DFT results

1. Y2SnI2 in R-3m: r²SCAN+rVV10 shear modulus 15 GPa, Young's modulus 37 GPa
2. WRh5 in Cmmm: r2SCAN shear modulus 161 GPa, Young's modulus 407 GPa
3. Pt₁₁CrGe₂₄ in P2/m: r2SCAN shear modulus 60 GPa, Young's modulus 156 GPa
4. Mo₃Sc₂Si₄ in Pnma: r2SCAN shear modulus 110 GPa, Young's modulus 274 GPa